Crystal & Symmetry & System & Functional & Remark & ⟨τph-def⁻¹⟩ at 2 THz (IFC perturbation only) [ns⁻¹] & ⟨τph-def⁻¹⟩ at 3 THz (IFC perturbation only) [ns⁻¹] & ⟨τph-def⁻¹⟩ at 4 THz (IFC perturbation only) [ns⁻¹] & ⟨τph-def⁻¹⟩ at 6 THz (IFC perturbation only) [ns⁻¹] & ⟨τph-def⁻¹⟩ at 8 THz (IFC perturbation only) [ns⁻¹] & ⟨τph-def⁻¹⟩ at 12 THz (IFC perturbation only) [ns⁻¹] \\
\hline
4H-SiC & P63mc & interstitial Al, 4H polytype, charge +3, no free-carrier scattering, 1e20 defects/cm³ & PBEsol (partly with r2SCAN force constants) + T-matrix and Boltzmann transport & the same calculation in r2SCAN missed its lab check on dopants that give free carriers; the defect's scattering is probably a little low & 0.062 & 0.35 & 1.3 & 10 & 110 & 200 \\